DFT results

harmonic transition-state theory on r2SCAN+rVV10//rev-vdW-DF2 run on elementary step CH2CHCH* + * → CHCHCH* + H* on tetragonal MoSi2(112) with Si termination (remark: the same calculation in rev-vdW-DF2 missed its lab check on barriers) finished: log₁₀ of the forward rate constant k_f (s⁻¹) at 200 °C = -1.4, log₁₀ of the forward rate constant k_f (s⁻¹) at 300 °C = 1.1, log₁₀ of the forward rate constant k_f (s⁻¹) at 400 °C = 3.0, log10 k_b (s⁻¹ per site, unit coverages) at 300 °C = 2.8
LAK on r2SCAN geometries run on amorphous In-Ga oxide (In:Ga = 1:2), O atom (bonded to 3 Ga; 3.08 Å from the defect) at interstitial H (charge +1; as a hydroxyl; nearest metals Ga at 2.5 Å, Ga at 2.6 Å, In at 2.7 Å, Ga at 2.7 Å and In at 2.9 Å) (remark: such values missed their lab check; a learned potential made the glass; includes a lasting rearrangement of the glass) finished: C_Q(¹⁷O) = 6.65 MHz
r2SCAN+rVV10 run on Si(111) with one Cl on each top Si atom, etch step (*Si)2SiCl2 + HCl(g) → (*Si)SiCl3 + *SiH (HCl breaking the Si-Si back bond; once the site has reacted with 1 HCl), cell area 1.15 nm² (remark: includes the strain of a crowded layer) finished: ΔZPE of activation from the adsorbed state = -0.08 eV, difference in zero-point vibrational energy between the transition state and the separated reactants = -0.05 eV, zero-point energy correction to the pre-reaction adsorption energy = 0.02 eV, zero-point contribution to the reaction energy, referenced to the separated reactants and taken to the product = 0.07 eV
BEEF-vdW on rescaled rev-vdW-DF2 geometries run on substitutional N at a site 4.6 Å below the Pt(111) surface, optimized geometry has N off its nominal site (remark: the same calculation in rev-vdW-DF2 missed its lab check on pure metals) finished: ΔE_sub (N from NH3(g) − 3/2 H2(g), Pt to Pt(s)) = 3.29 eV